DFT results

With LDA, we obtain for Ge-site Ga in Zn2Mg2SiGeS8 (C2/m, monoclinic) (substitution level 1/4) a theoretical gap between the highest occupied and lowest unoccupied levels of 0.000 eV.
Calculations on Se-site Sb in SnZrS3Se (P3m1, trigonal) (substitution level 1/4) with LDA yield a theoretical gap between the highest occupied and lowest unoccupied levels of 0.000 eV.
With PBEsol, we obtain for Zr-site Ti in ZrCdP2 (P3m1, trigonal) (substitution level 1/9) a theoretical gap between the highest occupied and lowest unoccupied levels of 0.000 eV.
Calculations on a neutral P vacancy (site 2 of 2) in Al5P2As3 (R3m, rhombohedral) (40-atom supercell) with PBE (remark: doubtful: the moment doesn't fit the electron count, so bands are partly filled on this k-mesh) yield a theoretical gap between the highest occupied and lowest unoccupied levels of 0.000 eV.
With LDA, we obtain for a neutral Se-on-Te antisite defect in Cd2SeTe (P3m1, trigonal) (36-atom supercell) a theoretical gap between the highest occupied and lowest unoccupied levels of 0.048 eV.
Calculations on Ga substituting for Hg in HgZnSe2 (R3m) (under -1% of biaxial strain in the (0001) plane ({111} on the underlying cubic axes), 14.3% Ga) with PBEsol yield a theoretical gap between the highest occupied and lowest unoccupied levels of 0.000 eV.
Calculations on a neutral H interstitial defect in wurtzite InN (P6_3mc, hexagonal) (36-atom supercell) with LDA yield a theoretical gap between the highest occupied and lowest unoccupied levels of 0.000 eV.
With PBE, we obtain for Pt substituting for Pd in Cs2PdI6 (Fm-3m) (1 in 4) a theoretical gap between the highest occupied and lowest unoccupied levels of 0.000 eV.
With HSE06, we obtain for a neutral As interstitial in Al5PAs4 (P1, triclinic) (30-atom supercell) a theoretical gap between the highest occupied and lowest unoccupied levels of 0.734 eV, a net μ_spin per cell of 1 Bohr magnetons and a largest atomic spin magnetic moment of 0.301 Bohr magnetons.
Calculations on a neutral Se vacancy (site 1 of 4) in HfSSe (P3m1, trigonal) (36-atom supercell) with PBE+D3(BJ) yield a theoretical gap between the highest occupied and lowest unoccupied levels of 0.000 eV.
Calculations on Se-site Sb in SnSSe (P3m1, trigonal) ((0001)-oriented, in-plane biaxial strain of -1.2%, 1 of 9 sites doped) with PBE+D3(BJ) yield a theoretical gap between the highest occupied and lowest unoccupied levels of 0.000 eV.
With mBJ, we obtain for O-site F in quartz (SiO2) (P3_221, trigonal) (substitution level 1/18) a theoretical gap between the highest occupied and lowest unoccupied levels of 5.955 eV.
Calculations on Cd substituting for Sb (site 5 of 5) in BiSb5Se3Te6 (P1) (1 in 10) with rVV10 yield a theoretical gap between the highest occupied and lowest unoccupied levels of 0.000 eV.
With PBE0@PBE, we obtain for S-site As (site 2 of 2) in ZrHfCa2S6 (R3, rhombohedral) (substitution level 1/18) a theoretical gap between the highest occupied and lowest unoccupied levels of 1.696 eV, a net μ_spin per cell of 1 Bohr magnetons and a largest atomic spin magnetic moment of 0.250 Bohr magnetons.
Calculations on Te-site Sb (site 2 of 2) in TeSe (C2, monoclinic) (substitution level 1/18) with PBEsol+D3(BJ) yield a theoretical gap between the highest occupied and lowest unoccupied levels of 0.000 eV.
With HSE06, we obtain for a neutral N vacancy in Ge3N4 (I-43d, cubic) (28-atom supercell) a theoretical gap between the highest occupied and lowest unoccupied levels of 0.000 eV and a largest atomic spin magnetic moment of 0.048 Bohr magnetons.
Calculations on Al2Ga4N3P3 (P3m1, trigonal) with PBE+D3 yield a theoretical gap between the highest occupied and lowest unoccupied levels of 0.000 eV.
Calculations on BC8 Si with GFN1-xTB (tight binding) yield a theoretical gap between the highest occupied and lowest unoccupied levels of 0.000 eV.
With PBEsol0, we obtain for O-site N (site 4 of 4) in ZnSiO3 (Imm2, orthorhombic) (doped with 8.33% nitrogen) a theoretical gap between the highest occupied and lowest unoccupied levels of 2.892 eV, a net μ_spin per cell of 1 Bohr magnetons and a largest atomic spin magnetic moment of 0.554 Bohr magnetons.
With vdW-DF-cx, we obtain for Pt-site Bi (next to 6 Se) in PtSSe (P3m1, trigonal) (substitution level 1/8) a theoretical gap between the highest occupied and lowest unoccupied levels of 0.000 eV.
With AM05, we obtain for a neutral Al vacancy (site 4 of 4) in Al4InSb5 (P1, triclinic) (30-atom supercell) a theoretical gap between the highest occupied and lowest unoccupied levels of 0.000 eV.
With GFN1-xTB (tight binding), we obtain for Ge3Si (P-6m2) a theoretical gap between the highest occupied and lowest unoccupied levels of 0.065 eV.
With PBE, we obtain for Ge-site Ga (site 1 of 8) in Ge4Si (Cm, monoclinic) (substitution level 1/24) a theoretical gap between the highest occupied and lowest unoccupied levels of 0.000 eV.
With B3LYP, we obtain for a neutral Br vacancy in PdKCsBr4 (Pmmm, orthorhombic) (28-atom supercell) a theoretical gap between the highest occupied and lowest unoccupied levels of 1.969 eV, a net μ_spin per cell of 1 Bohr magnetons and a largest atomic spin magnetic moment of 0.675 Bohr magnetons.